Simulation summary

At the r2SCAN level, Cr2BaK2O8 in R-3m, rhombohedral shows a rms displacement along one axis at 298 K (K) of 0.130 Å, a rms displacement along one axis at 298 K (Ba) of 0.178 Å, a rms displacement along one axis at 298 K (Cr) of 0.103 Å and a rms displacement along one axis at 298 K (O) of 0.158 Å. According to r2SCAN+rVV10, LaAgSe2 in P21/c has a rms displacement along one axis at 298 K (Ag) of 0.134 Å, a rms displacement along one axis at 298 K (La) of 0.097 Å and a rms displacement along one axis at 298 K (Se) of 0.101 Å.